Calculated properties

Compound  Functional  d_min(C–Rh), adsorbate C to surface Rh [Å]  d_min(O–Rh), adsorbate O to surface Rh [Å]  r_max(C–C), adsorbate-internal bonds [Å]  C-H bond length of the adsorbed species [Å]  C-O bond length of the adsorbed species [Å]
CHCH(C)O(ads) on Rh(211)  rev-vdW-DF2  1.96  1.95  1.57  1.11  1.41